{"formula": "NiAg6Cl12", "sg": "R-3", "xc": "r2SCAN+U+rVV10", "Drude plasma frequency [eV]": 0.92, "v_F,rms [×10⁵ m/s]": 1.27, "λ × ρ_0 [×10⁻¹⁶ Ω m²]": 82.4, "lowest plasma frequency ω_p [eV]": 0.51, "maximum plasma energy ħω_p [eV]": 1.06, "ρ_0λ along the best axis [×10⁻¹⁶ Ω m²]": 64.7}
{"formula": "Ba4Se2BrCl", "sg": "P2/m", "xc": "r2SCAN+rVV10", "Drude plasma frequency [eV]": 3.71, "v_F,rms [×10⁵ m/s]": 6.59, "λ × ρ_0 [×10⁻¹⁶ Ω m²]": 24.7, "lowest plasma frequency ω_p [eV]": 3.54, "maximum plasma energy ħω_p [eV]": 3.85, "ρ_0λ along the best axis [×10⁻¹⁶ Ω m²]": 23.1}
{"formula": "LaTe2", "sg": "Pma2", "xc": "r2SCAN+rVV10", "Drude plasma frequency [eV]": 1.15, "v_F,rms [×10⁵ m/s]": 4.13, "λ × ρ_0 [×10⁻¹⁶ Ω m²]": 177, "lowest plasma frequency ω_p [eV]": 0.36, "maximum plasma energy ħω_p [eV]": 1.58, "ρ_0λ along the best axis [×10⁻¹⁶ Ω m²]": 101}
{"formula": "CrAu14In", "sg": "Amm2", "xc": "r2SCAN", "Drude plasma frequency [eV]": 5.49, "v_F,rms [×10⁵ m/s]": 8.48, "λ × ρ_0 [×10⁻¹⁶ Ω m²]": 15.1, "lowest plasma frequency ω_p [eV]": 4.99, "maximum plasma energy ħω_p [eV]": 5.92, "ρ_0λ along the best axis [×10⁻¹⁶ Ω m²]": 13.3}
{"formula": "ZnCuPtNb", "sg": "F-43m", "xc": "r2SCAN", "Drude plasma frequency [eV]": 1.42, "v_F,rms [×10⁵ m/s]": 2.28, "λ × ρ_0 [×10⁻¹⁶ Ω m²]": 63.5}
{"formula": "Hf2PaSe6", "sg": "C2/m", "xc": "r2SCAN+rVV10", "Drude plasma frequency [eV]": 1.17, "v_F,rms [×10⁵ m/s]": 2.10, "λ × ρ_0 [×10⁻¹⁶ Ω m²]": 82.7, "lowest plasma frequency ω_p [eV]": 0.78, "maximum plasma energy ħω_p [eV]": 1.56, "ρ_0λ along the best axis [×10⁻¹⁶ Ω m²]": 54.1}
{"formula": "Th5GeSb4", "sg": "I4/m", "xc": "r2SCAN+rVV10", "Drude plasma frequency [eV]": 3.96, "v_F,rms [×10⁵ m/s]": 5.42, "λ × ρ_0 [×10⁻¹⁶ Ω m²]": 17.7, "lowest plasma frequency ω_p [eV]": 3.80, "maximum plasma energy ħω_p [eV]": 4.27, "ρ_0λ along the best axis [×10⁻¹⁶ Ω m²]": 16.1}
{"formula": "FeMgBa2O6", "sg": "Fm-3m", "xc": "r2SCAN+U", "Drude plasma frequency [eV]": 1.79, "v_F,rms [×10⁵ m/s]": 1.82, "λ × ρ_0 [×10⁻¹⁶ Ω m²]": 29.8, "current spin polarization [%]": -100}
{"formula": "AuPt2Y3", "sg": "Cmmm", "xc": "r2SCAN", "Drude plasma frequency [eV]": 6.09, "v_F,rms [×10⁵ m/s]": 7.26, "λ × ρ_0 [×10⁻¹⁶ Ω m²]": 9.97, "lowest plasma frequency ω_p [eV]": 5.65, "maximum plasma energy ħω_p [eV]": 6.34, "ρ_0λ along the best axis [×10⁻¹⁶ Ω m²]": 9.31}
{"formula": "Pt2YSi2", "sg": "I4/mmm", "xc": "r2SCAN", "Drude plasma frequency [eV]": 5.23, "v_F,rms [×10⁵ m/s]": 5.81, "λ × ρ_0 [×10⁻¹⁶ Ω m²]": 11.1, "lowest plasma frequency ω_p [eV]": 4.81, "maximum plasma energy ħω_p [eV]": 5.97, "ρ_0λ along the best axis [×10⁻¹⁶ Ω m²]": 8.99}
{"formula": "FeCo14Ga", "sg": "Cmmm", "xc": "r2SCAN", "Drude plasma frequency [eV]": 6.11, "v_F,rms [×10⁵ m/s]": 4.59, "λ × ρ_0 [×10⁻¹⁶ Ω m²]": 7.88, "lowest plasma frequency ω_p [eV]": 5.90, "maximum plasma energy ħω_p [eV]": 6.26, "ρ_0λ along the best axis [×10⁻¹⁶ Ω m²]": 6.19}
{"formula": "BaMg2Pt2", "sg": "I4/mmm", "xc": "r2SCAN", "Drude plasma frequency [eV]": 4.38, "v_F,rms [×10⁵ m/s]": 6.99, "λ × ρ_0 [×10⁻¹⁶ Ω m²]": 18.9, "lowest plasma frequency ω_p [eV]": 3.77, "maximum plasma energy ħω_p [eV]": 5.40, "ρ_0λ along the best axis [×10⁻¹⁶ Ω m²]": 13.2}
{"formula": "Rh6Mn5Ti", "sg": "Cmmm", "xc": "r2SCAN", "Drude plasma frequency [eV]": 3.99, "v_F,rms [×10⁵ m/s]": 3.94, "λ × ρ_0 [×10⁻¹⁶ Ω m²]": 14.5, "lowest plasma frequency ω_p [eV]": 3.96, "maximum plasma energy ħω_p [eV]": 4.04, "ρ_0λ along the best axis [×10⁻¹⁶ Ω m²]": 14.2}
{"formula": "Fe5Cr", "sg": "Cmmm", "xc": "r2SCAN", "Drude plasma frequency [eV]": 3.99, "v_F,rms [×10⁵ m/s]": 3.62, "λ × ρ_0 [×10⁻¹⁶ Ω m²]": 12.4, "lowest plasma frequency ω_p [eV]": 3.44, "maximum plasma energy ħω_p [eV]": 4.45, "ρ_0λ along the best axis [×10⁻¹⁶ Ω m²]": 10.7}
{"formula": "AuAg6", "sg": "R-3m", "xc": "r2SCAN", "Drude plasma frequency [eV]": 8.12, "v_F,rms [×10⁵ m/s]": 12.8, "λ × ρ_0 [×10⁻¹⁶ Ω m²]": 9.91, "lowest plasma frequency ω_p [eV]": 7.95, "maximum plasma energy ħω_p [eV]": 8.21, "ρ_0λ along the best axis [×10⁻¹⁶ Ω m²]": 9.69}
{"formula": "InAu2Ag3", "sg": "C2/c", "xc": "r2SCAN", "Drude plasma frequency [eV]": 6.52, "v_F,rms [×10⁵ m/s]": 10.1, "λ × ρ_0 [×10⁻¹⁶ Ω m²]": 12.3, "lowest plasma frequency ω_p [eV]": 6.29, "maximum plasma energy ħω_p [eV]": 6.72, "ρ_0λ along the best axis [×10⁻¹⁶ Ω m²]": 11.4}